DFT-HSE06 gives monoclinic CuMg8Ni15O24 (Cm) (remark: the magnetic order is undecided) a net magnetic moment μ of 0.02 μB per atom.

DFT-r2SCAN gives tetragonal O8V7 (I-42m) a net magnetic moment μ of 0.00 μB per atom.

DFT-r2SCAN gives cubic GaPt2 (Fm-3m) a net magnetic moment μ of 0.00 μB per atom.

r2SCAN+rVV10 gives CuInHfS4 (Imma) a net magnetic moment μ of 0.00 μB per atom.

DFT-r2SCAN gives rhombohedral HfLaN2 (R-3m) a net magnetic moment μ of 0.00 μB per atom.

r2SCAN+U gives tetragonal CuLiO2 (P-4m2) a net magnetic moment μ of 0.00 μB per atom.

DFT-r2SCAN predicts that trigonal Ca2Li3N4P (P-3m1) has a net magnetic moment μ of 0.00 μB per atom.

DFT-r2SCAN gives orthorhombic Mg2O16Sn2TeZn7 (C222_1) a net magnetic moment μ of 0.00 μB per atom.

DFT-r2SCAN gives Au2InAl3 (R-3m) a net magnetic moment μ of 0.00 μB per atom.

DFT-r2SCAN predicts that orthorhombic HfNTi2 (Cmmm) has a net magnetic moment μ of 0.00 μB per atom.

DFT-r2SCAN predicts that triclinic Be2In2O5 (P-1) has a net magnetic moment μ of 0.00 μB per atom.

DFT-r2SCAN gives trigonal CHf2Sn2 (P-3m1) (remark: the magnetic order is undecided) a net magnetic moment μ of 0.07 μB per atom.